{"compound": "alpha-quartz SiO2", "system": "N replacing O next to a Cu interstitial defect (N(O)–Cu(i)), charge -1, spin 1/2, about C1 symmetry, nucleus: O with 2 Si at 1.60 to 1.71 Å, 2.74 Å from the atom with the most spin", "method": "r²SCAN on HSE06 geometries", "remark": "this charge is never the stable one; in a test radical the isotropic part was over 25% off the all-electron value", "isotropic ¹⁷O HFCC [MHz]": -94.8, "anisotropic ¹⁷O hyperfine coupling constant b (A∥ = a + 2b) [MHz]": -21.6}
{"compound": "elementary step SiH4* + * → SiH3* + H* on Mo(110)", "method": "rev-vdW-DF2", "remark": "not checked against measurements", "surface reaction energy ΔE, each adsorbate in its own cell [eV]": -0.37}
{"compound": "low-density non-crystalline InGaZnO4 (mass density 5.24 g/cm³)", "system": "O atom (bonded to 3 In and 1 Ga at 2.06 to 2.30 Å), quenched sample no. 5, free of defects", "method": "LAK on r²SCAN geometries", "remark": "such values missed their lab check; a learned potential made the glass", "C_Q(¹⁷O) [MHz]": 2.34}
{"compound": "Br-covered Cu(111) at a coverage of 6.1 Br atoms/nm², starting from the clean surface", "system": "reaction Br(g) → Br(surface), A = 0.66 nm² per surface cell", "method": "RPBE//r²SCAN+rVV10", "remark": "r2SCAN+rVV10 missed its lab check", "coverage-averaged reaction energy, 0 → this coverage [eV]": -2.46}
{"compound": "a single Cu adatom on Si(111), with one H on each top Si atom", "method": "r²SCAN+rVV10", "remark": "this method missed its lab check on barriers; the adatom is metastable, as it's lower once it enters or rearranges the surface", "E_a for hopping along the fast-diffusion direction [eV]": 0.087}
{"compound": "reaction Ru(dmbd)(CO)* → Ru(dmbd)* + CO* on Ru(10-15)", "system": "dmbd: 2,3-dimethylbutadiene", "method": "optB88-vdW//rev-vdW-DF2", "remark": "this method puts whole depositions too far uphill", "surface reaction energy ΔE, each adsorbate in its own cell [eV]": -0.08}
{"compound": "TaSi2", "space_group": "P6222", "system": "jump of one host Si atom into a neighboring Si vacancy, 2.55 Å jump with fractional vector 0.32, 0.16, 0.33", "method": "r²SCAN + a wind-force scattering model", "remark": "this method missed its lab check; its sign is often wrong in transition metals", "wind effective valence times resistivity, K, with the current parallel to the atomic jump (negative sign for a wind force along the electron flow) [micro-ohm cm]": -84, "electron-wind coefficient K = Z*_wind ρ for current along c (negative for a push along the electron flow) [micro-ohm cm]": -52, "electron-wind parameter K, effective wind charge number multiplied by resistivity, current in the basal plane perpendicular to c (negative sign: push along the electron flow) [micro-ohm cm]": -170}
{"compound": "the reaction CH3CH* → CH2CH* + H* on Si-terminated C54-TiSi2(111)", "method": "harmonic transition-state theory on rev-vdW-DF2", "remark": "this method missed its lab check on barriers", "log10 of the forward rate constant in s⁻¹ at 200 °C": 7.4, "log10 of the forward rate constant in s⁻¹ at 300 °C": 8.3, "log10 of the forward rate constant in s⁻¹ at 400 °C": 9.0, "log10 k_b (s⁻¹ per site, unit coverages) at 300 °C": 7.9}
{"compound": "(-101) twin interface in monoclinic HfO2", "method": "r2SCAN meta-GGA", "radius of the largest empty sphere, measured to the nearest atom center [angstrom]": 2.21}
{"compound": "gas-phase reaction ZrMe4 + H2S → ZrMe3(SH) + CH4", "method": "transition-state theory on PBE0-D3(BJ)", "remark": "not checked against measurements; the barrier from the reactants' complex may be much higher", "lg(k′/s⁻¹) at 200 °C and 100 Pa coreactant partial pressure, pseudo-first-order": 1.7, "lg(k′/s⁻¹) at 300 °C and 100 Pa coreactant partial pressure, pseudo-first-order": 2.0, "lg(k′/s⁻¹) at 400 °C and 100 Pa coreactant partial pressure, pseudo-first-order": 2.2}
{"compound": "elementary step WO(OH)Cl2* + * → WO2Cl2* + H* on W(110)", "method": "RPBE//rev-vdW-DF2", "remark": "this method puts whole depositions too far uphill; a pose with a barely broken bond is lower", "surface reaction energy ΔE, each adsorbate in its own cell [eV]": -0.47}
{"compound": "gaseous Cu(NMe2)2⁺", "system": "singlet, cation of: bis(dimethylamido)copper", "method": "B2GP-PLYP-D3(BJ)//ωB97X-D3(BJ)", "remark": "a ground state's spin is unsure", "E_el(S = 1) − E_el(S = 0) [eV]": 0.05}